Simulation summary

zinc blende gallium arsenide (F-43m), interstitial N (N_{i}), lowest-energy structure on the migration pathway | DFT-PBEsol (remark: the same calculation in r2SCAN missed its lab check) | P_min (q = 0), lowest principal value of the elastic dipole tensor Pij (P > 0 for expansion) -2.9 eV | intermediate principal elastic dipole component, charge 0 (sign convention: positive = expansive) 6.1 eV | largest eigenvalue of the defect force-dipole tensor at charge 0 (positive when the defect expands the lattice) 10.7 eV
wurtzite AlN (P63mc), Si on Al's site next to interstitial N, in its lowest form at each charge | DD-r2SCAN (remark: the pair may not be bound; not checked against measurements) | lowest principal value of the force dipole tensor at defect charge q = +2, Fermi level at the top of the valence band (positive when it dilates the crystal) 2.0 eV | elastic dipole tensor, middle principal component, q = +2, EF at VBM, positive if the defect expands the lattice 11.6 eV | largest eigenvalue of the defect force-dipole tensor at charge +2, with the Fermi level at the valence band edge (positive when the defect expands the lattice) 22.1 eV
β-gallium oxide, vacancy–Mg defect pair (VO–MgGa), lowest formation energy configuration for each q | DFT-HSE06 (remark: not checked against measurements) | lowest principal value of the force dipole tensor at defect charge q = +1, Fermi level at the top of the valence band (positive when it dilates the crystal) 5.1 eV | elastic dipole tensor, middle principal component, q = +1, EF at VBM, positive if the defect expands the lattice 9.1 eV | largest eigenvalue of the defect force-dipole tensor at charge +1, with the Fermi level at the valence band edge (positive when the defect expands the lattice) 11.7 eV
silicon-I, interstitial Co (Co_{i}), lowest formation energy configuration for each q | DD-r2SCAN (remark: the spin is unsure) | P_min (q = 0), lowest principal value of the elastic dipole tensor Pij (P > 0 for expansion) 3.4 eV | intermediate principal elastic dipole component, charge 0 (sign convention: positive = expansive) 3.4 eV | largest eigenvalue of the defect force-dipole tensor at charge 0 (positive when the defect expands the lattice) 3.7 eV
ferroelectric orthorhombic hafnium oxide, H–Mg defect pair (H_{i}–Mg_{Hf}), lowest formation energy configuration for each q | DFT-HSE06 (remark: the pair may not be bound; not checked against measurements) | lowest principal value of the force dipole tensor at defect charge q = -3, Fermi level at the top of the valence band (positive when it dilates the crystal) 0.9 eV | elastic dipole tensor, middle principal component, q = -3, EF at VBM, positive if the defect expands the lattice 12.3 eV | largest eigenvalue of the defect force-dipole tensor at charge -3, with the Fermi level at the valence band edge (positive when the defect expands the lattice) 15.2 eV
low quartz (silica), F–N defect pair (F_{i}–N_{O}), lowest formation energy configuration for each q | DD-r2SCAN (remark: not checked against measurements) | P_min (q = 0), lowest principal value of the elastic dipole tensor Pij (P > 0 for expansion) 0.0 eV | intermediate principal elastic dipole component, charge 0 (sign convention: positive = expansive) 2.9 eV | largest eigenvalue of the defect force-dipole tensor at charge 0 (positive when the defect expands the lattice) 5.0 eV
HfZrO4 (Pc), interstitial Pt, an ordered alloy, in the lowest form on its migration path | DFT-PBEsol (remark: a rival form or path lies close; not checked against measurements) | lowest principal value of the force dipole tensor at defect charge q = +2, Fermi level at the top of the valence band (positive when it dilates the crystal) 18.4 eV | elastic dipole tensor, middle principal component, q = +2, EF at VBM, positive if the defect expands the lattice 21.6 eV | largest eigenvalue of the defect force-dipole tensor at charge +2, with the Fermi level at the valence band edge (positive when the defect expands the lattice) 39.1 eV
wurtzite GaN (P63mc), interstitial N, in its lowest form at each charge | DFT-r2SCAN (remark: not checked against measurements) | lowest principal value of the force dipole tensor at defect charge q = -1, Fermi level at the top of the valence band (positive when it dilates the crystal) 10.6 eV | elastic dipole tensor, middle principal component, q = -1, EF at VBM, positive if the defect expands the lattice 12.3 eV | largest eigenvalue of the defect force-dipole tensor at charge -1, with the Fermi level at the valence band edge (positive when the defect expands the lattice) 22.9 eV